Computed values

1. ZnInGaO4 (R3m), Zn-site Ce (CeZn), ordered model, q = +2, n_def = 1×10²⁰ cm⁻³, without phonon-carrier scattering: PBEsol (partly with r²SCAN force constants) + T-matrix and Boltzmann transport (remark: the same calculation in r2SCAN missed its lab check on dopants that give free carriers; the defect's scattering is probably a little low; the real, disordered material conducts heat much less well) mean phonon relaxation rate due to defect scattering at 0.5 THz 0.28 ns⁻¹, mean phonon relaxation rate due to defect scattering at 1 THz 8.0 ns⁻¹, mean phonon relaxation rate due to defect scattering at 1.5 THz 150 ns⁻¹, mean phonon relaxation rate due to defect scattering at 2 THz 160 ns⁻¹, mean phonon relaxation rate due to defect scattering at 3 THz 75 ns⁻¹, mean phonon relaxation rate due to defect scattering at 4 THz 62 ns⁻¹
2. 4H-SiC (P63mc), Mo on Si's site, 4H polytype, quasi-cubic (k) Si site, charge +1, 1 unpaired electron, no free-carrier scattering, 1e20 defects/cm³: HSE06 (partly with r²SCAN force constants) + T-matrix and Boltzmann transport (remark: the same calculation in r2SCAN missed its lab check on dopants that give free carriers; the defect's scattering is probably a little low; leaves out scattering by the defect's spin or reorientation; rough, as its electronic state depends on the k-points; the force constants are rough) mean phonon relaxation rate due to defect scattering at 2 THz 1.0 ns⁻¹, mean phonon relaxation rate due to defect scattering at 3 THz 11 ns⁻¹, mean phonon relaxation rate due to defect scattering at 4 THz 290 ns⁻¹, mean phonon relaxation rate due to defect scattering at 6 THz 190 ns⁻¹, mean phonon relaxation rate due to defect scattering at 8 THz 110 ns⁻¹, mean phonon relaxation rate due to defect scattering at 12 THz 85 ns⁻¹